Simulation summary

At the LDA level, Li₂InSb (P4/mmm) (+2.4% (001) biaxial strain, out-of-plane dimension fixed) (remark: doubtful) shows a density of states within about 0.2 eV of the Fermi level of 0.308 states/eV per atom and a mean Fermi velocity of 9.469 10⁵ m/s.